Calculated properties

[rev-vdW-DF2] MoOI2 adsorbed on tetragonal MoSi2(110) with mixed Mo/Si termination: nearest surface Si distance from adsorbate Mo = 2.29 Å, shortest Mo(adsorbate)–Mo(surface) bond length = 2.73 Å, nearest surface Mo distance from adsorbate I = 2.84 Å, nearest surface Si distance from adsorbate O = 1.75 Å, nearest surface Mo distance from adsorbate O = 2.11 Å, longest intra-adsorbate Mo-I bond length = 2.98 Å